First-principles data

Calculations on an F atom (bonded to Si of the surface; accepting an H bond from O; one of 2 alike) of reacted XeF2 (split into Xe (with no bond to the surface) and 2 × F (on Si)) on Si(100)-(2×1), with one OH and one H on each dimer, and every OH on the same side of the row (coverage 0.85 per nm²) with r2SCAN on r2SCAN+rVV10 geometries (remark: other products may be lower) yield a ground-state QTAIM charge of F of -0.87 e, a Bader charge on core-ionised F, counting the hole's positive charge of -0.07 e, a core-hole-induced increase in the adsorbate's Bader electron count (overestimates CT) of 0.19 and a difference between the highest and lowest initial-state F 1s shifts of like atoms of 0.14 eV. With B2GP-PLYP-D3(BJ)//ωB97X-D3(BJ), we obtain for the gas-phase dissociation GeH2(NHMe2) → GeH(NHMe2) + H (remark: not checked against measurements) a D_0 of 2.95 eV. Calculations on one Hf atom on free-standing monolayer 1T-PtSe2 with one Se vacancy in the upper face (where it lands from below) with r2SCAN+rVV10 yield a Hf Bader charge of 1.59 e, a Hf magnetic moment (Hirshfeld) of 0.30 Bohr magnetons, a N↑ − N↓ of 2 Bohr magnetons, a shortest Hf–Se distance d_min of 2.45 Å and a shortest Hf–Pt distance d_min of 3.06 Å. Calculations on Sr_Sn in tetragonal rutile tin dioxide with DD-RSH-CAM yield a nearest-neighbour Sr–O distance, charge state -1 of 2.29 Å, a Sr dopant offset from the lattice site at q = -1 of 0.11 Å, a nearest-neighbour Sr–O distance, charge state -2 of 2.29 Å and a Sr dopant offset from the lattice site at q = -2 of 0.01 Å. With r2SCAN+rVV10, we obtain for 6.25 cat.% Al + 6.25 cat.% Gd co-doped tetragonal ZrO2 (P42/nmc) with compensating O vacancies on 3.12% of O sites (σ = 0, single SQS configuration, Zr28Al2Gd2O62) (remark: not checked against measurements) a pseudocubic lattice parameter, shortest axis of 5.080 Å, a middle pseudocubic lattice parameter of 5.123 Å and a longest edge of the pseudocubic cell of 5.134 Å. Calculations on the reaction Cu(cyclo[CH2CH2CHCHCH2CHCHCH])* → Cu* + cyclo[CH2CH2CHCHCH2CHCHCH]* on Al-terminated θ-CuAl2(001) with harmonic transition-state theory on optB88-vdW//rev-vdW-DF2 (remark: the same calculation in rev-vdW-DF2 missed its lab check on barriers; the saddle has no imaginary mode on a rigid slab; the surface itself rearranges) yield a 200 °C forward rate constant, log10(k/s⁻¹) of 8.4, a 300 °C forward rate constant, log10(k/s⁻¹) of 9.2 and a 400 °C forward rate constant, log10(k/s⁻¹) of 9.8. With RPBE at r2SCAN's lattice, we obtain for the (Li_Zn + Si_Ga) complex in monoclinic IGZO [P2/m, no. 10] (Ga and Zn ordered in rows, charge 0, C1 symmetry, local vibrational mode: the highest of 4) (remark: its lab check passed, but had no case like this) a harmonic vibrational frequency of 880 cm⁻¹. Calculations on the (F_O + v_O) complex in monoclinic hafnium oxide (at O sites with 4 Hf neighbors (average 2.20 Å) and 3 Hf neighbors (average 2.08 Å), spin moment 0 μB in the -1 charge state and 1 μB in the -2 charge state) with DD-r2SCAN (remark: a lower electronic state was found; from an extrapolated curve; such values missed their lab check) yield a Franck–Condon shift d_FC in charge state -2, from the geometry of charge state -1 of 0.76 eV and a Huang–Rhys factor for lattice relaxation after the charge-state change -1 → -2, evaluated in charge state -2 of 22.